DFT results

At the r2SCAN+U level, CuMg2O3 (Immm) shows a 3d orbital population per Cu atom (occupied states) of 9.2, a normalized first moment of the occupied Cu 3d projected density of states about the VBM of -3.93 eV, a 2p orbital population per O atom (occupied states) of 5.4 and a normalized first moment of the occupied O 2p projected density of states about the VBM of -3.06 eV.
At the r2SCAN meta-GGA level, TlBi2GaO6 (R3) shows a 2p orbital population per O atom (occupied states) of 5.0 and a normalized first moment of the occupied O 2p projected density of states about the VBM of -2.43 eV.